r²SCAN+rVV10 predicts that the reaction Si-O + NH3 → Si-NH2 + H-O of one molecule with one Si-O bond in amorphous Si2N2O (at one 1.61 Å bond picked as typical, with the attacked Si bonded to 3 O and 1 N, and the leaving O to 2 Si at an angle of 122° to the bond, in the product) (remark: a learned potential made the glass; other bonds change too; the attacked bond doesn't fully break) has an internuclear distance r between the attacked silicon and the leaving oxygen of 1.74 Å, a Si···N separation of the attacked centre and the guest molecule's N of 2.00 Å, a d(N_molecule–H_transferred) of 3.07 Å and an interatomic distance between the departing O and the migrating H of 0.99 Å.
r²SCAN+rVV10 gives the reaction Si-O + HF → Si-F + H-O of one molecule with one Si-O bond in methyl-terminated OSG (SiCOH) with Me/Si ≈ 0.33 (Si₃₀C₁₀O₅₅H₃₀ cell) (reaction product at one 1.63 Å bond chosen for a low-energy saddle point, where the attacked Si had 4 O neighbours and the leaving O had 2 Si, its other bond lying at 127° to this one) (remark: the glass is a bond-switching model) an internuclear distance r between the attacked silicon and the leaving oxygen of 3.09 Å, a Si···F separation of the attacked centre and the guest molecule's F of 1.59 Å, a d(F_molecule–H_transferred) of 2.55 Å and an interatomic distance between the departing O and the migrating H of 0.97 Å.